crystal & symmetry & case & method & remark & result \\
\hline
tetragonal Ga$_2$SiSe & I-42d & - & hybrid DFT (HSE06) & - & volume 23 Å^3/atom \\
trigonal Ni$_2$In$_3$ & P-3m1 & Mg-for-Ni substitution, 1 in 12 & AM05 & doubtful: it includes the strain energy of another functional's geometry & substitution energy 0.9 eV \\
La4As2SbBi & P2/m & neutral La vacancy (next to 3 As, 2 Bi and 1 Sb), 32-atom cell & MGGAC & - & density of electronic states g(E) within roughly 0.4 eV on either side of the Fermi level 0.313 states/eV per atom \\
orthorhombic ScSCl & Pmmn & sheet, 2 layers & TASK & - & EA 4.2 eV \\